tetragonal PbSn intermetallic (I-4m2, No. 119) (at p = 4 GPa) was studied in DFT-PBE, where its DOS near E_F (about ±0.2 eV) equals 0.523 states/eV per atom and its average Fermi velocity equals 12.36 10⁵ m/s.
Within WC+SOC, cubic indium(II) telluride (Fm-3m, No. 225) (at p = 1 GPa) is found to have a DOS near E_F (about ±0.2 eV) of 0.484 states/eV per atom.
cubic Laves phase LuAl2 (Fd-3m, No. 227) was studied in DFT-PBEsol, where its DOS near E_F (about ±0.2 eV) equals 0.586 states/eV per atom.
rhombohedral lanthanum titanium bismuth oxide (LaTi2BiO6) (R32, No. 155) was studied in DFT-PBE, where its DOS near E_F (about ±0.2 eV) equals 0.454 states/eV per atom.
orthorhombic tantalum iridium silicide (TaIrSi2) (Pmn21, No. 31) was studied in DFT-r2SCAN, where its DOS near E_F (about ±0.2 eV) equals 0.349 states/eV per atom.
Within DFT-PBEsol, WTiSi (Cmcm) is found to have a DOS near E_F (about ±0.2 eV) of 0.746 states/eV per atom.
monoclinic PbBi intermetallic (C2/m, No. 12) was studied in DFT-r2SCAN, where its DOS near E_F (about ±0.2 eV) equals 0.527 states/eV per atom.
cubic tin ruthenium tantalum oxide (Sn2RuTaO6) (Fm-3m, No. 225) was studied in DFT-PBEsol, where its DOS near E_F (about ±0.2 eV) equals 0.351 states/eV per atom, its spin polarization near the Fermi level equals -48.06 % and its maximum site-projected spin moment equals 0.648 μ_B.
cubic nickel (Fm-3m, No. 225) was studied in AM05, where its DOS near E_F (about ±0.2 eV) equals 1.710 states/eV per atom, its average Fermi velocity equals 2.781 10⁵ m/s, its spin polarization near the Fermi level equals -80.32 %, its isotropic shear modulus μ (Hill approximation) equals 109.6 GPa, its Young's modulus (Voigt–Reuss–Hill average) equals 283.4 GPa and its elastic tensor component C11 equals 317.1 GPa. Experiment gives it a shear modulus of 80 GPa, a Young's modulus of 207 GPa (bulk) and a C11 of 246.5 GPa (fcc).
Within DFT (LDA), monoclinic SnHfS2Te2 (Pm, No. 6) is found to have a DOS near E_F (about ±0.2 eV) of 0.268 states/eV per atom.
monoclinic iron bismuth tin oxide (FeBi2SnO6) (Cm, No. 8) was studied in DFT-r2SCAN (remark: not the ground state), where its DOS near E_F (about ±0.2 eV) equals 0.118 states/eV per atom, its spin polarization near the Fermi level equals -69.59 % and its maximum site-projected spin moment equals 3.378 μ_B.
Pt2VPdGe2Si2 (Pm) was studied in AM05, where its DOS near E_F (about ±0.2 eV) equals 0.629 states/eV per atom, its spin polarization near the Fermi level equals -1.43 % and its maximum site-projected spin moment equals 0.439 μ_B.